Computed values

Formula  System  Method  Remark  Result
excess sulfur atom in a-Ta₂N  in one cell, at the highest saddle of the easiest endless path, with nearby atoms Ta 2.35, Ta 2.40, Ta 2.41, Ta 2.44, Ta 2.60, N 2.68, Ta 2.68 Å away, without zero-point energy  r2SCAN  not checked against measurements; an unconverged hop may be higher; for H in metallic glasses such barriers are mostly above the measured ones; a learned potential made the glass  permeability activation energy EΦ per atom referenced to ³S₂(g) 0.99 eV
an extra He atom in amorphous Ti35Si22N43  in one cell, at the highest saddle of the easiest endless path, with nearby atoms N 1.99, Ti 1.99, N 2.03, Ti 2.30, Ti 2.43 Å away, without zero-point energy  PBEsol on rescaled r2SCAN geometries  not checked against measurements; for H in metallic glasses such barriers are mostly above the measured ones; a learned potential made the glass  solution energy plus diffusion barrier per atom, from He gas 2.53 eV
excess carbon atom in a-Ti₄₇N₃₃O₂₀  one amorphous cell, bottleneck saddle of the minimum-barrier percolation path, N 1.38 Å, Ti 1.97 Å, Ti 1.98 Å, Ti 2.02 Å nearby, zero-point energy excluded  RPBE on rescaled r2SCAN geometries  not checked against measurements; an unconverged hop may be higher; for H in metallic glasses such barriers are mostly above the measured ones; a learned potential made the glass  activation energy for permeation per atom, referenced to carbon in diamond 2.97 eV
an extra He atom in amorphous Ti35Al15N50  mean over cells, without zero-point energy  PBEsol on rescaled r2SCAN geometries  not checked against measurements; leaves out a cell with no converged saddle; for H in metallic glasses such barriers are mostly above the measured ones; a learned potential made the glass  solution energy plus diffusion barrier per atom, from He gas 2.68 eV